Compound	System	Theory	Calculated minimum direct energy gap [eV]
GeBiSbTe₄	atomically thin sheet, +2% uniaxial strain in its plane, at right angles to a shortest lattice vector	DFT (PBE)	0.909
cubic PbTiO₃	-	GW (G0W0@PBE)	2.838